Computed values

Formula; System; Method; Remark; Result
vacant O site in amorphous In–Ga–Zn oxide (In:Ga:Zn = 5:1:3); averaged over O sites with 3 In + 1 Ga neighbours; DFT (r2SCAN); "a learned potential made the glass; not checked against measurements"; energy relative to the average O site (charge +2) 0.13 eV
interstitial H in amorphous In-Ga-Zn oxide (In:Ga:Zn = 2:1:2); mean over O sites bonded to 3 In; DFT (r2SCAN); "a learned potential made the glass; not checked against measurements"; energy relative to the average O site (charge +1) -0.27 eV
hydrogen interstitial (H_i) in a-In-Ga-Zn-O with In:Ga:Zn = 1:1:2; averaged over O sites with 1 In + 3 Zn neighbours; DFT (r2SCAN); "a learned potential made the glass; not checked against measurements"; energy relative to the average O site (charge +1) -0.10 eV
vacant O site in amorphous In–Ga–Zn oxide (In:Ga:Zn = 4:2:3); averaged over O sites with 1 In + 2 Zn neighbours; DFT (r2SCAN); "a learned potential made the glass; not checked against measurements"; energy relative to the average O site (charge +2) -0.25 eV
hydrogen interstitial (H_i) in a-In-Ga-Zn-O with In:Ga:Zn = 2:1:1; averaged over O sites with 1 In + 3 Zn neighbours; DFT (r2SCAN); "a learned potential made the glass; not checked against measurements"; energy relative to the average O site (charge +1) -0.08 eV
hydrogen interstitial (H_i) in a-In-Ga-Zn-O with In:Ga:Zn = 3:1:1; O bonded to In ×2, Ga ×1 and Zn ×1, mean of such sites; DFT (r2SCAN); "a learned potential made the glass; not checked against measurements"; energy relative to the average O site (charge +1) 0.12 eV
interstitial H in amorphous InGaZnO4 of low density (5.53 g/cm³); mean over O sites bonded to 2 In + 1 Ga; DFT (r2SCAN); "a learned potential made the glass; not checked against measurements"; energy relative to the average O site (charge +1) -0.02 eV
vacant O site in amorphous In–Ga–Zn oxide (In:Ga:Zn = 3:1:2); averaged over O sites with 1 Ga + 3 Zn neighbours; DFT (r2SCAN); "a learned potential made the glass; not checked against measurements"; energy relative to the average O site (charge +2) 0.21 eV
an O vacancy in amorphous In-Ga-Zn oxide (In:Ga:Zn = 3:2:1); mean over O sites bonded to 3 In; DFT (r2SCAN); "a learned potential made the glass; not checked against measurements"; energy relative to the average O site (charge +2) -0.03 eV
vacant O site in amorphous In–Ga–Zn oxide (In:Ga:Zn = 2:1:3); averaged over O sites with 2 In + 1 Ga neighbours; DFT (r2SCAN); "a learned potential made the glass; not checked against measurements"; energy relative to the average O site (charge +2) -0.08 eV
oxygen vacancy in amorphous In–Ga–O (In:Ga = 2:1); averaged over O sites coordinated by 3 Ga; DFT (r2SCAN); "a learned potential made the glass; not checked against measurements"; energy relative to the average O site (charge +2) 0.09 eV
interstitial H in amorphous Ga-Zn oxide (Ga:Zn = 2:1); mean over O sites bonded to 2 Ga + 1 Zn; DFT (r2SCAN); "a learned potential made the glass; not checked against measurements"; energy relative to the average O site (charge +1) 0.01 eV
vacant O site in amorphous In–Ga–Zn oxide (In:Ga:Zn = 1:3:2); O bonded to In ×2, Ga ×1 and Zn ×1, mean of such sites; DFT (r2SCAN); "a learned potential made the glass; not checked against measurements"; energy relative to the average O site (charge +2) -0.15 eV
oxygen vacancy in amorphous In–Zn–O (In:Zn = 1:3); averaged over O sites with 2 In + 2 Zn neighbours; DFT (r2SCAN); "a learned potential made the glass; not checked against measurements"; energy relative to the average O site (charge +2) 0.10 eV